Calculated properties

| formula | system | theory | remark | core-level Zr 3d5/2 binding-energy shift (relative to the substrate's own line) [eV] |
|---|---|---|---|---|
| hydroxylated monoclinic ZrO2(-111), with 4.5 bridging OH per nm² | surface Zr atom (bonded to 6 O, and to N of the adsorbate; 1.6 Å below the adsorbate-free surface's top heavy atom) beside intact adsorbed 1,2,4-triazole, coverage 0.75 per nm² | HSE06 ΔSCF on r²SCAN+rVV10 geometries | its lab check passed, but had no case like this; less sure for a transition metal in a compound | -0.23 |